First-principles data

ZrCo5 (space group F-43m) (-2.4% uniaxial strain along [111]) was studied in GGA-PBEsol, where its density of electronic states g(E) within roughly 0.2 eV on either side of the Fermi level equals 1.291 states/eV per atom, its near-EF spin polarization equals -70.44 %, its highest spin magnetic moment among all atomic sites equals 1.651 Bohr magnetons, its magnetocrystalline anisotropy per atom (positive favours an easy axis over an easy plane) equals -0.044 meV atom⁻¹, its magneto-crystalline anisotropy energy (MAE) per volume (positive values favour an easy axis) equals -0.588 MJ/m³ and its orbital contribution to the magnetic moment of the most magnetic element equals 0.071 Bohr magnetons. Within HISS, Ru4CoAu4 (space group I4/mmm) is found to have a density of electronic states g(E) within roughly 0.2 eV on either side of the Fermi level of 0.456 states/eV per atom, a near-EF spin polarization of -35.31 % and a highest spin magnetic moment among all atomic sites of 2.562 Bohr magnetons. Within MACE-MPA-0 (machine-learned potential), ZrNb4 (space group C2/m) (remark: doubtful: it relaxed to a cell whose proportions differ from the given one's by over 8%) is found to have a cell volume per atom of 19.2 A^3/atom. Within GGA-PBEsol, Co2NiGa3 (space group P4/mmm) is found to have a cell volume per atom of 11.8 A^3/atom.